Calculated properties

[HSE06] Na2CdGeS4 (I-4) (remark: without LO-TO splitting): highest zone-center phonon frequency = 391 cm-1
[PET-OMat-S (machine-learned potential)] MgRh5 (P-62m) (remark: without LO-TO splitting): highest zone-center phonon frequency = 312 cm-1
[PBEsol] Hf2SSeTe2 (Imm2) (remark: without LO-TO splitting): highest zone-center phonon frequency = 255 cm-1
[PBEsol] Ba2PdGe (R3m) (remark: without LO-TO splitting): highest zone-center phonon frequency = 182 cm-1